* LaYO3 in R-3: hybrid DFT (HSE06) computed band gap 5.5 eV
* Hf2Rh6C in #225, (111) face, slab thickness = 13.7 Å: hybrid DFT (HSE06) computed band gap 0.0 eV
* MnFeNi2 in #47: DFT (r2SCAN) (remark: not the ground state) computed band gap 0.0 eV
* Ba2Pd6SiAs in #166, (10-10) face, slab thickness = 7.7 Å: DFT (LDA) (remark: doubtful: the gap is so narrow that the bands may be crossed or inverted) computed band gap 0.1 eV